* amorphous InGaZnO4 (cooled at 3 K/ps), O atom (of a hydroxyl; neighbours Ga at 1.94 Å (which has 4 O), In at 2.29 Å (5 O), In at 2.59 Å (6 O); H at 0.976 Å; 0.98 Å from the defect) at an O vacancy holding two H (charge +2; as one H on metal and a hydroxyl; the missing O was bonded to 2 In, 1 Ga and 1 Zn; nearest metals Ga at 1.9 Å, Zn at 2.1 Å, In at 2.3 Å, In at 2.5 Å and Zn at 3.3 Å): r2SCAN ΔSCF (remark: a learned potential made the glass; without the cell's charged background, about 0.2 eV higher per unit of positive charge) O 1s core-level binding energy shift relative to the O average in the defect-free film 1.95 eV